Simulation summary

We ran PBEsol + SOC + Landauer transport on the C11b WSi2(110) / 4 atomic planes of rock-salt TiN(001) / C11b WSi2(110) junction (stack listed bottom to top, 6:12:6 surface unit cells, maximum strain 2.3%, twist between close-packed rows of successive crystals 3° then 3°) (remark: the same calculation in r2SCAN missed its lab check on sharp joins of pure metals; an idealized interface; sensitive to the cell, as the crystal has few channels) and found that its specific resistance is 12.8 fΩ m², its ⟨R⟩, average electron reflection probability is 62.3 % and its Landauer conductance per unit area is 0.04860 ×10¹⁵ S/m². When one Ne atom on free-standing monolayer 1H-WS2 with two S vacancies, one in each face and as close as they can be is calculated with RPBE-D3(0) on r2SCAN+rVV10 geometries (remark: r2SCAN+rVV10 missed its lab check on the few such cases measured; bonds of the sheet break open; new bonds form within the sheet; partly strain, at r2SCAN+rVV10's lattice constant), the energy at the translocation transition state relative to the isolated gas species and membrane is 7.19 eV and the diffusion barrier through the sheet, starting from the physisorption site is 7.26 eV. We ran HSE06 (relaxed in HSE06) on oxygen vacancy (V_O) in amorphous gallium zinc oxide with Ga:Zn = 5:1 (realization no. 7 of the 174-atom cell) (remark: a learned potential made the glass; not checked against measurements) and found that its long-range E_m from the lowest-energy site in the +2 charge state is 1.34 eV. We ran r²SCAN on an O atom (bonded to 2 In and 1 Ga; to 2 In, 1 Ga and 1 Zn without the defect; 3.26 Å from the defect) at interstitial H (charge -1; as a hydroxyl; nearest metals Zn at 2.3 Å, Ga at 2.3 Å, In at 2.6 Å, In at 2.8 Å and In at 2.8 Å) in amorphous InGaZnO4 of low density (4.75 g/cm³) (remark: such values missed their lab check; a learned potential made the glass; it may ionize in a larger cell; metals trap two of the electrons, and in HSE06 such forms are almost never as stable as charge +1; includes a lasting rearrangement of the glass; the sign means little, as η is near 1) and found that its ¹⁷O quadrupole coupling constant (C_Q) is -4.58 MHz and its quadrupolar asymmetry parameter η_Q is 0.90. We ran LAK on r2SCAN geometries on an O atom (bonded to 2 Ga and 1 Zn; 3.94 Å from the defect) at an O vacancy (charge 0; the missing O was bonded to 1 Ga and 3 Zn; nearest metals Zn at 1.5 Å, Zn at 1.6 Å, Zn at 1.6 Å, Ga at 2.7 Å and In at 3.5 Å) in amorphous InGaZnO_x (In/Ga/Zn molar ratio 1/2/1) (remark: such values missed their lab check; a learned potential made the glass) and found that its ¹⁷O quadrupole coupling constant (C_Q) is 5.00 MHz. We ran rev-vdW-DF2//r2SCAN+rVV10 on the etch step *TiI + *I → TiI2(g) (the Ti is an adatom, and takes I from the terrace) on Ti(0001) with a terrace I density of 0.8 per nm² (cell area 1.19 nm²) (remark: not checked against measurements; its electronic state is in doubt; r2SCAN+rVV10's magnetism here may be an artefact; the open-shell product is less sure; the saddle may be that of another motion) and found that its overall energy barrier, desorption included (largest energy rise from any state to any later state) is 5.44 eV. When the gas-phase reaction Pt(MeCp)Me3 + HF → PtMe3F + MeCpH is calculated with transition-state theory on ωB97M-V//PBE0-D3(BJ) (remark: not checked against measurements; the saddle lies below the separated products; the barrier from the reactants' complex may be much higher), the log10 of the pseudo-first-order rate constant in s⁻¹ at 100 Pa of co-reactant and 200 °C is -5.0, the log10 of the pseudo-first-order rate constant in s⁻¹ at 100 Pa of co-reactant and 300 °C is -3.5 and the log10 of the pseudo-first-order rate constant in s⁻¹ at 100 Pa of co-reactant and 400 °C is -2.6. When monoclinic P21/c Hf0.75Zr0.25O2 with 12.5% cation-site La doping and 3.12% of O sites vacant for charge compensation (zero stress, one Hf21Zr7La4O62 special quasirandom structure (SQS)) is calculated with HSE06 (remark: not checked against measurements), the smallest pseudocubic lattice constant is 5.212 Å, the b_pc (a_pc ≤ b_pc ≤ c_pc) is 5.237 Å and the longest pseudocubic lattice parameter is 5.365 Å. We ran optB88-vdW//r2SCAN+rVV10 on the reaction O-[C5H13O2Si]* + Mo(NtBu)2(NMe2)2 → O-Mo(NtBu)2(NMe2)* + [C5H13O2Si]NMe2 (Mo(NtBu)2(NMe2)2 = bis(tert-butylimido)bis(dimethylamido)molybdenum) at a full inhibitor layer of trimethoxy(propyl)silane (bound by Si(nPr)(OMe)3 + H* → SiC5H13O2* + CH4O; 2.8 per nm²), less one molecule per cell, on amorphous SiO2 with 4.1 OH/nm² (supercell area of 1.45 nm²) (remark: not checked against measurements; one patch of a glass that a learned potential made; the separated products may be too high; the slab has a lower form) and found that its ΔE_r for non-interacting reactants going to non-interacting products is 0.58 eV. We ran HSE06 on r2SCAN+rVV10 geometries on Hf0.5Zr0.5O2, tetragonal, S.G. P42/nmc (in-plane cell vectors of the polar phase's (111) plane scaled by -1% biaxial strain, own orientation of lowest energy, one special quasi-random Hf16Zr16O64 cell) (remark: the same calculation in r2SCAN+rVV10 missed its lab check) and found that its energy relative to the polar orthorhombic Pca2_1 film is 48.5 meV per formula unit. As measured, NiSi (Pnma) has a work function of 4.84 eV (approximate value). When the (111) surface of NiSi (space group Pnma) (outer planes as cut: Ni/Si/Ni/Ni at depths of 0.0/0.2/1.0/1.2 Å, axes: 5.2 × 3.4 × 5.6 Å) is calculated with optB88-vdW//rev-vdW-DF2 (remark: not checked against measurements; the surface reconstructs far from this termination), the E_vac − E_F is 5.0 eV. When the etch step (*Si)3Si• + C2F6(g) → (*Si)3SiF + CF3(CF2)(g) (the dangling bond taking F from C2F6) on Si(111) with one F bonded to every outermost Si atom (cell area 1.15 nm²) is calculated with transition-state theory on HSE06-D3(BJ)//r2SCAN+rVV10 (remark: this method missed its lab check on barriers; semilocal DFT tends to lower or remove radicals' barriers), the log10 r (r in s⁻¹ per free site) from the gas phase at 1 Torr, 25 °C is -15.9, the log10 r (r in s⁻¹ per free site) from the gas phase at 1 Torr, 250 °C is -8.0, the log10 r (r in s⁻¹ per free site) from the gas phase at 1 Torr, 600 °C is -3.5, the log10 k (k in s⁻¹) at 25 °C, starting from the adsorbed state is -7.5 and the log10 k (k in s⁻¹) at 250 °C, starting from the adsorbed state is 1.4. We ran ωB97M-V//PBE0-D3(BJ) on the gas-phase reaction As(NMe2)3 → As(NMe2)2 + NMe2 (remark: not checked against measurements) and found that its enthalpy of bond dissociation at 298 K is 239.6 kJ mol⁻¹, its G(products) − G(reactants) at 298 K and 1 bar is 177 kJ mol⁻¹, its G(products) − G(reactants) at 500 K and 1 bar is 135 kJ mol⁻¹ and its G(products) − G(reactants) at 700 K and 1 bar is 94 kJ mol⁻¹. We ran optB88-vdW//rev-vdW-DF2 on HBr adsorbed on Si-terminated ZrSi2(021) (axes c < a < b) (remark: the same calculation in rev-vdW-DF2 missed its lab check on binding energies; some starts fell apart, so it may be short-lived) and found that its ΔG_ads (harmonic approximation, 200 °C, 10 Pa) is 0.71 eV, its ΔG_ads (harmonic approximation, 300 °C, 10 Pa) is 0.92 eV and its ΔG_ads (harmonic approximation, 400 °C, 10 Pa) is 1.13 eV. When Si on Hf's site next to Y on Hf's site in monoclinic HfO2 (space group P21/c) (charge -1, C1 symmetry) is calculated with HSE06 at r2SCAN's lattice (remark: the structure may be metastable in r2SCAN), the mean separation of the defect's silicon atom from 3 neighbouring oxygen atoms is 1.641 Å. When the reaction SiBr3Cl* → SiBr2Cl* + Br* on Si-terminated C54-TiSi2(111) is calculated with harmonic transition-state theory on rev-vdW-DF2 (remark: this method missed its lab check on barriers), the log10(k_f/s⁻¹) at 200 °C is 9.0, the log10(k_f/s⁻¹) at 300 °C is 9.6, the log10(k_f/s⁻¹) at 400 °C is 10.1, the common logarithm of the rate constant of the back reaction in s⁻¹ per site, at 300 °C and unit coverages is 0.2 and the log10 of the reaction probability per incident gas molecule at 300 °C is -3.6.